Computed values

Compound	Space group	Method	Result
LiGdBr4	I41/a	r2SCAN+rVV10	distance to the next conduction band of its spin 0.00 eV; distance to the conduction bottom of the other spin 1.05 eV; hole mass 2.2 m_e; hole density of states mass 4.7 m_e; effective density of valence states at 300 K 2.5e+20 per cm³; distance to the next valence band of its spin 0.00 eV
Gd2SCl4	C2/c	DFT-r2SCAN	distance to the next conduction band of its spin 0.00 eV; hole mass 3.3 m_e; hole density of states mass 6.2 m_e; effective density of valence states at 300 K 3.8e+20 per cm³; distance to the next valence band of its spin 0.00 eV
gadolinium orthoaluminate	Imma	DFT-r2SCAN	distance to the next conduction band of its spin 0.00 eV; hole mass 1.9 m_e; hole density of states mass 4.0 m_e; effective density of valence states at 300 K 2e+20 per cm³; distance to the next valence band of its spin 0.01 eV
SrCoF4	I41/a	r2SCAN+U	distance to the next conduction band of its spin 0.00 eV; hole density of states mass 44 m_e; effective density of valence states at 300 K 7.4e+21 per cm³; distance to the next valence band of its spin 0.10 eV
LiCuMgF6	P42nm	DFT-r2SCAN	distance to the next conduction band of its spin 0.00 eV; hole density of states mass 33 m_e; effective density of valence states at 300 K 4.8e+21 per cm³; distance to the next valence band of its spin 0.00 eV
GdBr2F	P63/mmc	r2SCAN+rVV10	distance to the next conduction band of its spin 0.00 eV; distance to the conduction bottom of the other spin 0.68 eV; hole mass 1.1 m_e; hole density of states mass 1.2 m_e; effective density of valence states at 300 K 3.5e+19 per cm³; distance to the next valence band of its spin 0.12 eV
Gd(SO4)(OH)	P21/c	DFT-r2SCAN	distance to the next conduction band of its spin 0.00 eV; hole mass 4.3 m_e; hole density of states mass 7.4 m_e; effective density of valence states at 300 K 5.1e+20 per cm³; distance to the next valence band of its spin 0.00 eV
GdTb(PO4)2	I-4m2	DFT-r2SCAN	distance to the next conduction band of its spin 0.00 eV; distance to the conduction bottom of the other spin 1.30 eV; hole mass 3.3 m_e; hole density of states mass 4.2 m_e; effective density of valence states at 300 K 2.2e+20 per cm³; distance to the next valence band of its spin 0.00 eV
Fe(BF4)F	C2/c	r2SCAN+U	distance to the next conduction band of its spin 0.04 eV; hole density of states mass 32 m_e; effective density of valence states at 300 K 4.6e+21 per cm³; distance to the next valence band of its spin 1.67 eV
caesium hexafluoroosmate(V)	R-3m	DFT-r2SCAN	distance to the next conduction band of its spin 0.01 eV; distance to the next valence band of its spin 0.00 eV